DFT results

Zr3GeO8 (space group No. 65), In replacing Zr (In_Zr) (site 1 of 2), 1/12 substitution
functional: r²SCAN
substitution energy E_sub: 7.23 eV

orthorhombic La-123, S replacing O (S_O) (site 4 of 4), 1/14 substitution
functional: PBE
substitution energy E_sub: 2.55 eV

WMoSe2Te2 (space group P-6m2), neutral Mo-on-W antisite, under -0.75% of biaxial strain in the (0001) plane (on the ordered crystal's own axes), 24-atom cell, from the pure elements
functional: rev-vdW-DF2
E_f: -0.62 eV

YTaO4 (space group I-4m2), neutral O vacancy (next to 1 Ta and 2 Y), 30-atom cell
functional: r²SCAN
remark: doubtful
total spin moment per cell: 0.222 Bohr magnetons
largest local spin magnetic moment μ_spin: 0.032 Bohr magnetons

O3-NaScO2, neutral Sc-site vacancy (V_Sc), 28 atoms per supercell, pure elements as reference
functional: rev-vdW-DF2
remark: doubtful: it includes the strain energy of another functional's geometry
E_f: 13.08 eV

WSi2 (tungsten disilicide), thin (001)-oriented layer, ca. 12 Å thick
functional: PW91
WF: 4.53 eV

Ga4TeSeS2 (space group No. 8)
functional: r2SCAN+D3(BJ)
mean interlayer distance: 8.021 angstrom

InCu3O2 (space group R-3m), (0001) surface, 6.5 Å film
functional: PBEsol
electron affinity (EA): 3.90 eV

LiFeO2 (lithium iron(III) oxide) (space group No. 141), (001)-oriented surface, 4.1-Å-thick slab
functional: CHGNet 0.3.0 (machine-learned potential)
specific surface energy: 0.61 J/m²

intermetallic Sc2Ni2Sn (space group No. 127)
functional: PBE
D(E) averaged from about 0.2 eV below to about 0.2 eV above EF: 0.708 states/eV per atom

Mg6SiSnGe (space group Imm2), (100) surface, 9.2 Å film
functional: HSE06
electron affinity (EA): 3.14 eV

intermetallic Pd3Cu (space group No. 139), (100)-oriented surface, 7.6-Å-thick slab
functional: MACE-MPA-0 (machine-learned potential)
specific surface energy: 1.53 J/m²

NbS (space group P-3m1), neutral S vacancy, 36-atom cell
functional: r²SCAN
average displacement of first-nearest-neighbor atoms away from the defect site: 0.027 angstrom
maximum change in position of a host atom: 0.064 angstrom

diamond cubic Si (space group Fd-3m), C substituting for Si, 1 in 32
functional: PBEsol
unit-cell edge length a: 5.364 angstrom
average nearest-neighbor distance at the 4-coordinate dopant site: 1.982 angstrom
ΔV/V (per-atom volumes): -3.924 %

tin germanide SnGe (space group No. 129), As replacing Ge (As_Ge), 1/16 substitution
functional: r²SCAN
remark: doubtful: it includes the strain energy of another functional's geometry
substitution energy E_sub: 0.28 eV

Sn3S4Se2 (space group No. 12)
functional: PET-MAD-S 1.6+D3(BJ) (machine-learned potential)
shear modulus (VRH average): 20.06 GPa
VRH-averaged elastic modulus E: 51.04 GPa
isotropic Poisson ratio (VRH): 0.272